Computed values

[r²SCAN] HfTi2N(041) [Cmmm]: E_vac − EF = 2.83 eV
[r²SCAN] Y4Pd2InGe4(10-1) [C2/m]: E_vac − EF = 2.73 eV
[r²SCAN] CuGe2As3(010) [Cc]: E_vac − EF = 4.77 eV
[r²SCAN] Mg6Pt(101) [Cmcm]: E_vac − EF = 3.54 eV
[r2SCAN+rVV10] YPd5Al2(114) [I4/mmm]: E_vac − EF = 4.51 eV
[r²SCAN] Ho2V2C3(31-1) [C2/m]: E_vac − EF = 3.33 eV
[r²SCAN] La2Pd4Cu3(101) [Cmce]: E_vac − EF = 3.76 eV
[r²SCAN] Sc3Zr2N4(30-1) [C2/m]: E_vac − EF = 2.48 eV
[r2SCAN+rVV10] Hf2CuAl3 [R-3m], (11-23) surface: E_vac − EF = 4.16 eV
[r²SCAN] Ba2S(001) [P4/nmm]: E_vac − EF = 2.17 eV
[r²SCAN] Y2CoIn8 [P4/mmm], (103) surface: E_vac − EF = 3.88 eV
[r²SCAN] Hf3Sn(20-21) [P63/mmc]: E_vac − EF = 4.08 eV